{"compound": "C solute at the Σ9(221)[11̄0] STGB in fcc Rh", "system": "1 solute atom per 0.87 nm²", "method": "r2SCAN", "remark": "not checked against measurements; the host has moments that may be an artifact", "surface segregation energy from an interstitial site in bulk Rh, solute at its most stable site on either fracture surface (negative if bound) [eV]": -0.96}
{"compound": "N-segregated Rh(111)/TiN(001) coincidence interface", "system": "one solute per 1.00 nm² of interface, lattice-matched at 16:11 surface cells with a 4.3° twist, mismatch strain of 2.4% and -0.8% taken up by TiN", "method": "r2SCAN", "remark": "not checked against measurements; an idealized interface, with no sites tried inside the TiN; the host has moments that may be an artifact", "E_seg,FS (interstitial site in bulk Rh, solute on the Rh fracture surface, negative if favourable) [eV]": -2.23}
{"compound": "C at the Rh(111)/3C-SiC(111) coincidence interface with Si-terminated SiC", "system": "one solute per 0.75 nm² of interface, lattice-matched at 4:3 surface cells with a 30° twist, mismatch strain of 0.7% and 0.7% taken up by SiC", "method": "r2SCAN", "remark": "not checked against measurements; an idealized interface, with no sites tried inside the SiC; the conductor would break within itself first; includes a transfer of charge that parted faces wouldn't have", "interstitial-solute segregation energy to the SiC fracture surface from bulk rhodium (negative for favorable segregation) [eV]": -0.39}